Computed values

Task: estimate the RPBE result for the P–Sb complex (P_{Ge}–Sb_{Ge}) in Ge (germanium) (C_3v configuration in the 0 charge state, lattice constants fixed at measured values).
Answer: mean P–Ge distance over 3 neighbors of the defect P atom in a 64-site cell with one k-point 2.357 Å